Calculated properties

formula  space group  method  elastic Debye temperature [K]
Sn₃Si₂Ge  Imm2, #44  PET-OMat-S+D3(BJ) (machine-learned potential)  287.2
TiRu₂IrAl₂  Cmmm, #65  DFT-HSE06  509.2
In₂SeBr₄  I4/mmm, #139  DFT (LDA)  146.1
CuHg₂GaSe₃S  Cm, #8  DFT-PBEsol  201.0